At the hybrid DFT (HSE06) level, Ta4ReMo2Ir (space group Pmmm) shows a bulk modulus of 277 GPa.
At the PET-MAD-S 1.6 (machine-learned potential) level, Sc$_2$GaSn$_3$ (space group I4$_1$/amd) shows a bulk modulus of 62 GPa.
According to DFT-PBEsol, Pt$_4$NiPd$_3$Au$_4$Ga$_4$ (space group I4mm) has a bulk modulus of 196 GPa.
At the SevenNet-l3i5 (machine-learned potential) level, SrPbTe2 (space group P-31m) shows a bulk modulus of 29 GPa.